DFT results

Within PBEsol on r2SCAN geometries, dissolved Co in RhAl (Pm-3m) (rich limits set by the pure elements or spontaneous vacancies, ignoring other compounds) (remark: the same calculation in r2SCAN missed its lab check; this route is in doubt) is found to have an equilibrium activation energy of diffusion by Rh vacancies, from its most stable site (Rh-rich) of 6.36 eV and an equilibrium activation energy of diffusion by Rh vacancies, from its most stable site (Al-rich) of 3.49 eV.

Au in solid solution in RhSi (#62) (element-rich limits at μi = μi(pure element) or where a vacancy formation energy reaches zero, other compounds neglected) was studied in optB86b-vdW on r2SCAN geometries (remark: the same calculation in r2SCAN missed its lab check; this route is in doubt), where its equilibrium activation energy of diffusion by Rh vacancies, from its most stable site (Rh-rich) equals 5.40 eV and its equilibrium activation energy of diffusion by Rh vacancies, from its most stable site (Si-rich) equals 3.79 eV.